DFT results

formula, case, functional, remark, s-channel spin population in the atom's projector augmented-wave sphere [electrons], on-site p spin magnetisation within the PAW radius [electrons]
glassy InGaZnO4, "O atom (neighbours Ga at 1.88 Å (which has 5 O), Zn at 1.92 Å (4 O), Zn at 1.95 Å (4 O); 3.46 Å from the defect) at an O vacancy (charge +1; the missing O was bonded to 1 Ga and 2 Zn; nearest metals Zn at 1.8 Å, Zn at 2.6 Å, Ga at 3.5 Å, Zn at 3.6 Å and Zn at 3.6 Å)", HSE06 on r2SCAN geometries, a learned potential made the glass; it may ionize in a larger cell; this form is never the stable one in HSE06, 0.009, 0.065